First-principles data

revPBE gives the (110) surface plane of Mg2PdZn intermetallic (P4/mmm) (t_film = 4.5 Å) a work function of 3.10 eV. r²SCAN gives the (101) surface plane of barium manganese antimonide (BaMn2Sb2) (I4/mmm) (t_film = 4.2 Å) (remark: not the ground state) a work function of 4.07 eV. GGA-PBE predicts that the (001) surface of Fe2CoNi (Cmcm) (6.2 Å film) has a work function of 4.76 eV. GGA-PBEsol predicts that the (100) surface plane of ScTaAl2 intermetallic (Pmn2_1) (t_film = 7.6 Å) has a work function of 3.52 eV. GGA-PBEsol gives a (100) film of RuP (about 8 Å thick, with As for the outermost P) a work function of 4.68 eV. PBE+D3(BJ) gives neutral Sb_Te (site 2 of 2) in a sheet of Sb3GaSe4Te2 (20 atoms per supercell) (remark: doubtful) a work function of 4.78 eV. RPBE predicts that the (110) surface plane of manganese cadmium silicide (Mn2CdSi) (P4/mmm) (t_film = 3.9 Å) has a work function of 3.97 eV. DFT-LDA predicts that a 2D sheet of TiSSe (P6_3mc) (4-layer slab) has a work function of 5.73 eV.